## AlB2-type chromium diboride
TM results
magnetic moment: 0.46 μB/atom

## In3Al4P4Sb3 in #160, neutral Al monovacancy (VAl) (site 2 of 4), 42-atom supercell, referenced to the pure elements
LDA results
remark: doubtful: it includes the strain energy of another functional's geometry
formation energy: 0.96 eV

## YScPd2Ga2 in #164, (11-20) surface plane, 4.4 Å slab
r2SCAN results
mean distance to the nearest neighbour: 2.651 Å
distance between the film's outermost nuclei: 2.628 Å
shortest distance between two atoms: 2.583 Å

## Ca2Au3InAl4 in #115, Ge dopant on an In site (GeIn), 1 in every 4 substituted
OFR2 results
density of states within about 0.4 eV of the Fermi level: 0.394 states/eV per atom

## AgCuF6 in R-3, (10-10) surface, 4.5 Å film
PBEsol results
ionization potential: 8.67 eV

## Ti2TaNi in #123
MACE-MPA-0 (machine-learned potential) results
remark: doubtful: it relaxed to a cell whose proportions differ from the given one's by over 8%; without LO-TO splitting
highest zone-center phonon: 229 cm-1

## RuCuAl4 in I4/mmm, neutral Al-on-Ru antisite, 24-atom cell, from the pure elements
r2SCAN results
formation energy: 2.84 eV

## Sr2Au2Sn in #12
r2SCAN results
density of states within about 0.4 eV of the Fermi level: 0.292 states/eV per atom

## Ti5Mn4Fe in #123, (101) surface plane, 5.8 Å slab
r2SCAN results
remark: doubtful
work function: 3.61 eV

## Ca2Mg3Ag in P63/mmc, (10-10) surface, 5.3 Å film
LDA results
remark: doubtful: it includes the strain energy of another functional's geometry
surface energy: 0.74 J/m2

## Y3Ni2CuAl3 in #189
r2SCAN results
density of states within about 0.2 eV of the Fermi level: 0.610 states/eV per atom

## Sc3Zn4Al2 in #12, (001) surface plane, 21.8 Å slab
PBEsol results
density of states within about 0.2 eV of the Fermi level: 0.625 states/eV per atom

## ZnGa2S2Te2 in P1
PBEsol results
lattice constant a: 5.507 Å
lattice constant b: 5.704 Å
lattice constant c: 6.736 Å
density: 4.963 g/cm³
mean distance to the nearest neighbour: 2.410 Å
mean distance from Te to its 3 nearest neighbours: 2.619 Å

## Rb3NbSe3Te in #160, neutral Nb on the Te site (NbTe), 32-atom supercell
evGW@r2SCAN results
theoretical widest gap near the Fermi level: 2.214 eV
theoretical gap between filled and empty levels: 2.214 eV

## Cd5OS4 in #119, (100) surface plane, 6.1 Å slab
HSE06 results
remark: doubtful: the cells may differ in a second way, such as a distortion that only some of them made, so their differences needn't come from the stated change
surface energy: 0.46 J/m2

## ZrTe2 (zirconium ditelluride) in #12, (010) surface plane, 3.9 Å slab
PBEsol results
electron affinity: 4.57 eV

## Ni4Zn3Ga in #51, neutral Ni monovacancy (VNi) (site 2 of 2), 32-atom supercell
r2SCAN results
mean outward shift of the defect site's first shell of neighbours: -0.033 Å
largest shift of a host atom: 0.232 Å

## ScRhTe in F-43m, Co substituting for Rh, 1 in 8
r2SCAN results
lattice constant a: 6.247 Å
mean distance from the doped site to its 8 nearest neighbours: 2.650 Å
change in volume per atom: -1.375 %

## Rb4OBr2 in #139, (100) surface plane, 5.4 Å slab
HSE03 results
electron affinity: 1.27 eV

## Rh4Cu in #166, (10-11) surface plane, 6.9 Å slab
HSE12s results
theoretical band gap: 0.00 eV

## La2Au4Ga3Al in #21, Pd dopant on an Au site (PdAu) (site 2 of 3), 1 in every 12 substituted
r2SCAN results
substitution energy: -0.29 eV

## beta-Ti3Au, Cr dopant on an Au site (CrAu), 1 in every 8 substituted
HSE06 results
density of states within about 0.4 eV of the Fermi level: 0.797 states/eV per atom

## Ru2SnPb3 in #42
OFR2 results
volume: 20.9 Å³/atom

## NbW3Se8 in #25, I dopant on a Se site (ISe) (site 2 of 4), 1 in every 16 substituted
r2SCAN+D3(BJ) results
substitution energy: 1.23 eV

## VCo2Ga3 in #123, neutral Co on the vanadium site (Co_V), 24-atom supercell, referenced to the pure elements
PBEsol results
formation energy: 0.34 eV

## brownmillerite-type dicalcium aluminate
N12 results
remark: doubtful: it includes the strain energy of another functional's geometry
formation energy: -3.00 eV/atom
experiment: Ca2Al2O5 (phase not stated): formation enthalpy -704 kcal/mol, or -3.39 eV/atom (298 K)

## NbMoS3Se in #6, two-dimensional (2D) nanosheet, 4L
rVV10 results
theoretical band gap: 0.00 eV

## Y3Ir2AgIn3 in P31m
r2SCAN+rVV10 results
density of states within about 0.4 eV of the Fermi level: 0.577 states/eV per atom

## MgZrNi2Bi2 in #122, (110) surface plane, 8.7 Å slab
r2SCAN+rVV10 results
surface energy: 1.43 J/m2

## CaCuIn2 in #63, (010) surface plane, 16.0 Å slab
vdW-DF3-opt1 results
remark: doubtful: it includes the strain energy of another functional's geometry
surface energy: 0.77 J/m2

## perovskite bismuth indate in #33, (100) surface plane, 8.9 Å slab
HSE06 results
electron affinity: 3.20 eV

## PbAt2 in #186, two-dimensional (2D) nanosheet, 2L
rVV10 results
electron affinity: 4.18 eV